HfIrIn (P-62m), (10-10) surface, 15.5 Å film | HSEsol | density of states within about 0.2 eV of the Fermi energy 0.235 states/eV per atom
Sr3PbTe4 (Pmmm), neutral Te interstitial, 32-atom cell, from the pure elements | MACE-MPA-0 (machine-learned potential) | formation energy 2.02 eV
Pt₆HfSc (P4/mmm), neutral Hf vacancy, 32-atom supercell | PBEsol | density of states within about 0.4 eV of the Fermi energy 0.609 states/eV per atom
HgSbTeI (Cm), (010) facet, film thickness 8.5 Å | PBEsol | electron affinity (EA) 4.34 eV
ScGeSbTe₄ (Cm) | r²SCAN | calculated largest spacing between adjacent energy levels near the Fermi level 0.377 eV | calculated energy separation between the highest filled and lowest empty states 0.377 eV
CrWNbN₃ (Cm) | HSE12s | highest spin magnetic moment among all atomic sites 3.078 μ_B
Cu2HgSnTe4 (I-42m), V substituting for Sn, 1 in 4 | r²SCAN (remark: doubtful: the moment doesn't fit the electron count, so bands are partly filled on this k-mesh) | net spin magnetization integrated over the cell 1.833 μ_B | highest spin magnetic moment among all atomic sites 2.101 μ_B
In₄MnCaSe₈ (R3m), In-site Si (6-fold site), 1 out of 8 | PBEsol | density of states within about 0.4 eV of the Fermi energy 0.227 states/eV per atom | DOS spin polarization near EF 21.49 % | net spin magnetization integrated over the cell 9.382 μ_B | highest spin magnetic moment among all atomic sites 4.160 μ_B